Computed values

β-Ga$_2$O$_3$, pair made of a substitutional Ti impurity at the Ga site and a substitutional F impurity at the O site (Ti$_{Ga}$–F$_{O}$), charge +1, spin 1/2, on the O site with 3 Ga at a mean 1.91 Å and the Ga site with 6 O at a mean 2.00 Å, about C1 symmetry, nucleus: Ga with 4 O at 1.83 to 1.86 Å, 3.34 Å from the atom with the most spin | DD-PBE0 on HSE06 geometries (remark: rough, as it's sensitive to the k-mesh; the isotropic part lacks core polarization) | gallium-69 contact hyperfine constant 36.4 MHz | ⁶⁹Ga anisotropic hyperfine parameter b (A∥ = a + 2b) 1.40 MHz
wurtzite GaN (P63mc), Mn on Ga's site next to interstitial N, charge -1, spin 2, about Cs symmetry, nucleus: Ga with 4 N at 1.92 to 1.96 Å, 3.07 Å from the atom with the most spin, mean of 2 alike | PBEsol on HSE06 geometries (remark: the isotropic part lacks core polarization) | gallium-69 contact hyperfine constant 9.68 MHz | ⁶⁹Ga anisotropic hyperfine parameter b (A∥ = a + 2b) 0.81 MHz